Formula, Symmetry, Case, Functional, Result
rubidium cadmium silicide Rb2CdSi, "Cmcm, No. 63", -, HSE, density 3.437 g/cm³; average nearest-neighbor distance 3.155 angstrom; lattice parameter along the a axis 11.06 angstrom; b 8.297 angstrom; unit cell dimension c 6.559 angstrom; average distance from the Si site to its 2 nearest neighbors 2.564 angstrom
Ho-Fe-Zn compound HoFe3Zn2, "P6/mmm, No. 191", -, GGA-PBEsol, density 8.908 g/cm³; average nearest-neighbor distance 2.543 angstrom; lattice parameter along the a axis 4.953 angstrom; unit cell dimension c 4.064 angstrom; average distance from the Zn site to its 12 nearest neighbors 2.672 angstrom
AgZn5, F-43m, -, SOGGA, volume per atom 14 Å3/atom
Mg2Hg2ZnSe5, R3m, -, LMBJ, orientationally averaged effective hole mass (harmonic average) 0.364 m_0
Ca2Sc3S6, C2/m, -, MACE-MPA-0 (machine-learned potential), lowest optical phonon frequency at Γ (imaginary shown as negative) 133.1 cm-1
TaCoNiGa, F-43m, on the lattice of TaCoNiAl, r²SCAN, maximum atom-resolved spin moment 1.299 μB
indium aluminum phosphide InAlP2, "P-4m2, No. 115", -, r²SCAN, E_form -0.5 eV/atom
rubidium nickel hydride Rb3NiH6, "Fm-3m, No. 225", -, r²SCAN, lowest optical phonon frequency at Γ (imaginary shown as negative) 77.41 cm-1